First-principles data

formula, space group, theory, remark, energy relative to the composition-weighted average of MgCd₂ZnTe₄ and MgHg₂ZnTe₄ in their I4̄ forms [meV/atom]
tetragonal MgCdHgZnTe₄, I4̄, GGA-PBEsol, doubtful: it includes the strain energy of another functional's geometry, 0.538